Calculated properties

Q: What does RPBE give for an ordered alloy with Sc on 1 of 2 Al sites in AlN [P6_3mc, #186] (wurtzite phase, neutral AlScN2 cell with P3m1 symmetry, Sc ordered in complete (0001) layers)?
A: The mean lattice parameter ⟨a⟩ (host-cell basis) is 3.356 Å and the average lattice constant ⟨c⟩ in terms of the host cell is 5.250 Å.

Task: estimate the RPBE result for an ordered alloy with In on 1 of 16 Si sites in Si [Fd-3m] (neutral Si15In cell of symmetry F-43m).
Answer: mean lattice parameter ⟨a⟩ (host-cell basis) 5.572 Å